DFT results

Formula, Symmetry, Method, Result
CrMoO5, P4/n, PBE+U, net moment 0.29 μB/atom
Cr3 N4 Zr1, Cmmm, PET-OMat-S (machine-learned potential), energy of formation -0.77 eV/atom